First-principles data

Crystal & Space group & Method & Remark & net magnetization [Bohr magnetons per atom] & observed \\
\hline
rhombohedral Hf₂Te₃ & R3̄ & r2SCAN+rVV10 & - & 0.0 & - \\
K3Cu3Si2O7 & R32 & DFT (r2SCAN) & - & 0.0 & - \\
orthorhombic CaCu₂SiS₄ & Pmn2₁ & DFT (r2SCAN) & - & 0.0 & - \\
hexagonal NaLiTe & P6₃/mmc & DFT (r2SCAN) & - & 0.0 & - \\
cubic Hg₃Te₂Br₂ & I2₁3 & r2SCAN+rVV10 & - & 0.0 & - \\
monoclinic Fe₃O₄ & C2/m & hybrid DFT (HSE06) & - & 0.6 & Fe3O4 (magnetite, Fd-3m): saturation moment per atom 0.581 μB \\
monoclinic Cs₃Fe₂O₅ & C2 & r2SCAN+U & - & 0.0 & - \\
Ba2AuBi & I4/mmm & r2SCAN+rVV10 & - & 0.0 & - \\
Mn6As2Se3 & R3m & r2SCAN+rVV10 & - & 0.0 & - \\
double perovskite Gd₂MgTiO₆ & - & DFT (r2SCAN) & - & 0.0 & - \\
rhombohedral Mn₂ReTcO₆ & R3 & DFT (r2SCAN) & - & 0.0 & - \\
tetragonal LaB₂C₂ & P4/mbm & DFT (r2SCAN) & - & 0.0 & - \\
PbEuTe2 & P4/mmm & r2SCAN+rVV10 & - & 0.0 & - \\
Na2SrTa2O7 & I4/mmm & DFT (r2SCAN) & - & 0.0 & - \\
tetragonal (PCl₄)(ICl₂) & P4̄2₁m & r2SCAN+rVV10 & - & 0.0 & - \\
monoclinic NaYb₄LuO₆ & C2/m & DFT (r2SCAN) & - & 0.0 & - \\
orthorhombic Na₃V₄O₈ & Pmm2 & DFT (r2SCAN) & - & 0.5 & - \\
hexagonal RbAgP & P6₃/mmc & r2SCAN+rVV10 & the magnetic order is undecided & 0.1 & - \\
trigonal LaCoNi₄H₆ & P3m1 & DFT (r2SCAN) & - & 0.0 & - \\
orthorhombic Pb₃EuSe₄ & Cmmm & r2SCAN+rVV10 & the magnetic order is undecided & 0.9 & - \\
orthorhombic AgLa₄BiO₄ & Cmmm & DFT (PBE) & - & 0.0 & - \\
Fe4Ta2O9 & C2 & r2SCAN+U & - & 0.0 & - \\
monoclinic Sr₃Ga₂As₄ & C2/c & r2SCAN+rVV10 & - & 0.0 & - \\
cubic Cs₂PaTaO₆ & Fm3̄m & DFT (r2SCAN) & - & 0.0 & - \\